Task: estimate the DFT-LDA result for Pt₃B (#8).
Answer: TD-DFT optical penetration depth δp at λ = 30.4 nm 10.2 nm, TD-DFT optical penetration depth δp at λ = 58.4 nm 4.8 nm, TD-DFT reflectivity R at λ = 30.4 nm 2.69 % and TD-DFT reflectivity R at λ = 58.4 nm 23.5 %

Q: What does r2SCAN meta-GGA give for rhombohedral aluminium carbide?
A: The TD-DFT optical penetration depth δp at λ = 30.4 nm is 62.3 nm, the TD-DFT optical penetration depth δp at λ = 58.4 nm is 25.2 nm, the TD-DFT reflectivity R at λ = 30.4 nm is 0.44 %, the TD-DFT reflectivity R at λ = 58.4 nm is 12.1 % and the ratio of the absorption depth at 30.4 nm to that at 58.4 nm is 2.5.

Q: What does DFT-LDA give for RbAlS₂ (#140)?
A: The TD-DFT optical penetration depth δp at λ = 30.4 nm is 80.2 nm, the TD-DFT optical penetration depth δp at λ = 58.4 nm is 14.5 nm, the TD-DFT reflectivity R at λ = 30.4 nm is 0.39 %, the TD-DFT reflectivity R at λ = 58.4 nm is 6.2 % and the ratio of the absorption depth at 30.4 nm to that at 58.4 nm is 5.5.

Q: What does DFT-LDA give for Li₂BeSiS₄ (#121)?
A: The TD-DFT optical penetration depth δp at λ = 30.4 nm is 377.7 nm, the TD-DFT optical penetration depth δp at λ = 58.4 nm is 20.0 nm, the TD-DFT reflectivity R at λ = 30.4 nm is 0.20 %, the TD-DFT reflectivity R at λ = 58.4 nm is 9.5 % and the ratio of the absorption depth at 30.4 nm to that at 58.4 nm is 18.8.

Task: estimate the DFT-LDA result for NpHf4C5 (I4/mmm).
Answer: TD-DFT optical penetration depth δp at λ = 30.4 nm 8.6 nm, TD-DFT optical penetration depth δp at λ = 58.4 nm 9.5 nm, TD-DFT reflectivity R at λ = 30.4 nm 2.46 % and TD-DFT reflectivity R at λ = 58.4 nm 14.2 %

Q: What does DFT-LDA give for LaRh₃B₂ (#191)?
A: The TD-DFT optical penetration depth δp at λ = 30.4 nm is 15.8 nm, the TD-DFT optical penetration depth δp at λ = 58.4 nm is 5.9 nm, the TD-DFT reflectivity R at λ = 30.4 nm is 1.84 % and the TD-DFT reflectivity R at λ = 58.4 nm is 16.4 %.

Q: What does DFT-LDA give for BaCl₃ (#194)?
A: The TD-DFT optical penetration depth δp at λ = 30.4 nm is 98.9 nm, the TD-DFT optical penetration depth δp at λ = 58.4 nm is 6.0 nm, the TD-DFT reflectivity R at λ = 30.4 nm is 0.62 %, the TD-DFT reflectivity R at λ = 58.4 nm is 24.7 % and the ratio of the absorption depth at 30.4 nm to that at 58.4 nm is 16.6.

Q: What does DFT-LDA give for Tc4Pt5B (R3m)?
A: The TD-DFT optical penetration depth δp at λ = 30.4 nm is 9.6 nm, the TD-DFT optical penetration depth δp at λ = 58.4 nm is 4.1 nm, the TD-DFT reflectivity R at λ = 30.4 nm is 1.92 % and the TD-DFT reflectivity R at λ = 58.4 nm is 32.1 %.

Task: estimate the DFT-LDA result for RbEuS₄ (#125).
Answer: TD-DFT optical penetration depth δp at λ = 30.4 nm 42.8 nm, TD-DFT optical penetration depth δp at λ = 58.4 nm 13.1 nm, TD-DFT reflectivity R at λ = 30.4 nm 0.58 %, TD-DFT reflectivity R at λ = 58.4 nm 6.0 % and ratio of the absorption depth at 30.4 nm to that at 58.4 nm 3.3

Q: What does DFT-LDA give for Re₃BeAlSi₄ (#107)?
A: The TD-DFT optical penetration depth δp at λ = 30.4 nm is 74.2 nm, the TD-DFT optical penetration depth δp at λ = 58.4 nm is 11.4 nm, the TD-DFT reflectivity R at λ = 30.4 nm is 0.33 % and the TD-DFT reflectivity R at λ = 58.4 nm is 41.8 %.

Q: What does DFT-LDA give for antifluorite diberyllium boride (#225)?
A: The TD-DFT optical penetration depth δp at λ = 30.4 nm is 153.4 nm, the TD-DFT optical penetration depth δp at λ = 58.4 nm is 13.6 nm, the TD-DFT reflectivity R at λ = 30.4 nm is 0.53 % and the TD-DFT reflectivity R at λ = 58.4 nm is 15.2 %.

Q: What does DFT-LDA give for rhombohedral LaAlO3 (R-3c)?
A: The TD-DFT optical penetration depth δp at λ = 30.4 nm is 22.3 nm, the TD-DFT optical penetration depth δp at λ = 58.4 nm is 6.8 nm, the TD-DFT reflectivity R at λ = 30.4 nm is 2.03 % and the TD-DFT reflectivity R at λ = 58.4 nm is 9.9 %.

Task: estimate the DFT-LDA result for MgBeCl₄ (#82).
Answer: TD-DFT optical penetration depth δp at λ = 30.4 nm 386.4 nm, TD-DFT optical penetration depth δp at λ = 58.4 nm 12.7 nm, TD-DFT reflectivity R at λ = 30.4 nm 0.25 %, TD-DFT reflectivity R at λ = 58.4 nm 7.6 % and ratio of the absorption depth at 30.4 nm to that at 58.4 nm 30.4

Q: What does DFT-LDA give for Cs2CrCl6 (I4/mmm)?
A: The TD-DFT optical penetration depth δp at λ = 30.4 nm is 146.2 nm, the TD-DFT optical penetration depth δp at λ = 58.4 nm is 9.4 nm, the TD-DFT reflectivity R at λ = 30.4 nm is 0.38 %, the TD-DFT reflectivity R at λ = 58.4 nm is 13.0 % and the ratio of the absorption depth at 30.4 nm to that at 58.4 nm is 15.6.

Task: estimate the DFT-LDA result for RePtB (#187).
Answer: TD-DFT optical penetration depth δp at λ = 30.4 nm 16.3 nm, TD-DFT optical penetration depth δp at λ = 58.4 nm 4.4 nm, TD-DFT reflectivity R at λ = 30.4 nm 1.14 % and TD-DFT reflectivity R at λ = 58.4 nm 36.0 %

Q: What does DFT-LDA give for GdBiS₃ (#161)?
A: The TD-DFT optical penetration depth δp at λ = 30.4 nm is 38.5 nm, the TD-DFT optical penetration depth δp at λ = 58.4 nm is 28.4 nm, the TD-DFT reflectivity R at λ = 30.4 nm is 0.28 %, the TD-DFT reflectivity R at λ = 58.4 nm is 2.6 % and the ratio of the absorption depth at 30.4 nm to that at 58.4 nm is 1.4.